Computed values

Crystal & Symmetry & Theory & Remark & Result \\
\hline
MgW & Cmmm & DFT (LDA) & - & electronic DOS in a window of about ±0.2 eV centered on the Fermi energy 0.592 states/eV per atom \\
BiSbTe3 & R3m, No. 160 & r2SCAN+D4 & doubtful: it includes the strain energy of another functional's geometry & ΔEf -0.19 eV per atom \\